DFT results

Q: What does MS1 give for SnGeSi4 (Cm) (remark: doubtful: it includes the strain energy of another functional's geometry)?
A: The heat of formation is 0.1 eV/atom.

Task: estimate the r2SCAN+rVV10 result for enargite-type copper selenophosphate (remark: doubtful: it includes the strain energy of another functional's geometry).
Answer: heat of formation -0.2 eV/atom

Q: What does r2SCAN meta-GGA give for Mn2HfMoO8 (Cmmm) (remark: doubtful)?
A: The heat of formation is -2.5 eV/atom.

Task: estimate the SOGGA result for Ba4Cu2S5O (C2/m) (remark: doubtful: it includes the strain energy of another functional's geometry).
Answer: heat of formation -1.5 eV/atom

Q: What does DFT-LDA give for SrAl2P2 (P6_3/mmc) (remark: doubtful: it includes the strain energy of another functional's geometry)?
A: The heat of formation is -0.8 eV/atom.

Q: What does r2SCAN meta-GGA give for Pb2Ca2Sb2Se (I4/mmm)?
A: The heat of formation is -0.7 eV/atom.

Q: What does r2SCAN meta-GGA give for Cu2ZnHfSe3Te (Cm) (remark: doubtful: it includes the strain energy of another functional's geometry)?
A: The heat of formation is -0.6 eV/atom.

Q: What does TM give for NiLi2Mn2O6 (R3) (remark: doubtful: it includes the strain energy of another functional's geometry)?
A: The heat of formation is -1.8 eV/atom.

Task: estimate the DFT (PBEsol) result for Pr2CoCrO6 (R-3).
Answer: heat of formation -2.5 eV/atom

Q: What does r2SCAN meta-GGA give for hafnium disulfide (Pca2_1)?
A: The heat of formation is -1.7 eV/atom.

Q: What does HSE06 hybrid DFT give for Cu2Ti3O8 (C2/m) (remark: doubtful: it includes the strain energy of another functional's geometry)?
A: The heat of formation is -2.4 eV/atom.

Task: estimate the vdW-DF2 result for BaRhCoSnSi (Imm2).
Answer: heat of formation -0.5 eV/atom

Task: estimate the DFT-LDA result for Mg3SSe2 (P3m1) (remark: doubtful: it includes the strain energy of another functional's geometry).
Answer: heat of formation -1.4 eV/atom

Q: What does r2SCAN+rVV10 give for VRh6In (P4/mmm)?
A: The heat of formation is -0.3 eV/atom.

Task: estimate the RPA@r2SCAN result for YRu3AlSb (P-6m2) (remark: doubtful: it includes the strain energy of another functional's geometry).
Answer: heat of formation -0.3 eV/atom

Task: estimate the DFT (PBEsol) result for Re4S2Se5Te (P3m1) (remark: doubtful: it includes the strain energy of another functional's geometry).
Answer: heat of formation -0.1 eV/atom

Task: estimate the HSE06 hybrid DFT result for TiNbNiAl5 (P2) (remark: doubtful: it includes the strain energy of another functional's geometry).
Answer: heat of formation -0.4 eV/atom

Task: estimate the HSE06 hybrid DFT result for Cs2SeCl2Br4 (I4/mmm).
Answer: heat of formation -1.1 eV/atom

Task: estimate the PET-OMat-S (machine-learned potential) result for MnFe2Zn3 (Cmmm).
Answer: heat of formation 0.0 eV/atom

Q: What does r2SCAN meta-GGA give for Ru2CoPt4Cu (P4/mmm)?
A: The heat of formation is 0.0 eV/atom.

Q: What does RPA@r2SCAN give for BaSn5 (P6/mmm)?
A: The heat of formation is -0.3 eV/atom.

Task: estimate the DFT (PBEsol) result for FeCo2Ni (P2/m).
Answer: heat of formation 0.0 eV/atom

Q: What does PET-OMat-S (machine-learned potential) give for La3GdIn4 (P4/mmm)?
A: The heat of formation is -0.5 eV/atom.

Q: What does r2SCAN+rVV10 give for YAuZn4 (F-43m)?
A: The heat of formation is -0.3 eV/atom.

Task: estimate the DFT (PBEsol) result for CoPtNi2Al4 (I4mm).
Answer: heat of formation -0.7 eV/atom

Experimentally, HgS (F-43m) has a formation enthalpy of -54 kJ/mol (β, cubic).
Task: estimate the DFT-LDA result for beta-HgS (F-43m).
Answer: heat of formation -0.3 eV/atom

Task: estimate the DFT (PBEsol) result for V4PbC2As (P-6m2).
Answer: heat of formation -0.4 eV/atom

Task: estimate the r2SCAN meta-GGA result for RhTi4Al5 (P4/mmm).
Answer: heat of formation -0.6 eV/atom

Q: What does DFT-LDA give for Li2SnTe3 (Imm2)?
A: The heat of formation is -0.5 eV/atom.

Task: estimate the MACE-MPA-0 (machine-learned potential) result for La2SeH4 (R-3m).
Answer: heat of formation -1.1 eV/atom

Task: estimate the PET-OMAD-S (machine-learned potential) result for Cd4HgZnTe6 (P3m1).
Answer: heat of formation -0.3 eV/atom

Task: estimate the DFT (PBEsol) result for Zr4LiC2Bi (P-6m2).
Answer: heat of formation -0.6 eV/atom